With r2SCAN, we obtain for a film of CoSi on Si (100), with interfacial Ba an interface energy of 1.41 J/m².
Calculations on β-DyH<sub>2</sub> (111) grown on zircon-type TbAsO<sub>4</sub> (100) with r2SCAN+rVV10 (remark: this method failed a lab check: work of separation) yield a work of separation of 0.98 J/m².
With r2SCAN, we obtain for a FeZn/a-ZrO<sub>2</sub> stack (remark: a learned potential made the glass; this method failed a lab check: effective work function on HfO₂) an effective work function of 3.837 eV.
Calculations on D019 Ti<sub>3</sub>Al (10-10) grown on monoclinic ZrO<sub>2</sub> (110) with r2SCAN+rVV10 yield a shortest distance across of 2.00 Å and an interface dipole of 0.65 eV.
Calculations on R-3c LaAlO3(01-12) on Fm-3m Rh(100) with r2SCAN+rVV10 (remark: an idealized interface; this method failed its lab check) yield an inverse interface capacitance with frozen ions of 2.1 m²/F and an added equivalent oxide thickness with frozen ions of 0.7 Å.
Calculations on Zn(0001) on TiSi2(010) (C54 structure) with r2SCAN+rVV10 yield a work of separation of 2.04 J/m², a contact angle of 0 degrees and a spacing of 1.57 Å.
Calculations on I-42d CdSiAs2(101) on I-42d CuInSe2(101) with r2SCAN+rVV10 yield a work of separation of 0.74 J/m², a shortest distance across of 2.58 Å and an interface dipole of -0.10 eV.
With r2SCAN+rVV10, we obtain for face-centered cubic Au (100) grown on trigonal SrZn<sub>2</sub>P<sub>2</sub> (0001) (remark: this method failed a lab check: work of separation) a work of separation of 1.50 J/m².